Computed values

crystal; symmetry; method; bulk modulus [GPa]
orthorhombic B₂CoRe₂; Immm; r2SCAN; 379
orthorhombic B₄CrHf; Cmmm; PBE; 258
triclinic HfMoO₆Pb₂; P1̄; r2SCAN+U; 167
TlAuI2; I-42m; r2SCAN+rVV10; 18
cubic AlF₆KMg; F4̄3m; r2SCAN; 92
cubic Ba₂MoO₆V; Fm3̄m; r2SCAN; 149
orthorhombic Ca₂Pt₂Zn; Immm; r2SCAN; 88
tetragonal EuP₂RhRu; I4̄m2; r2SCAN; 96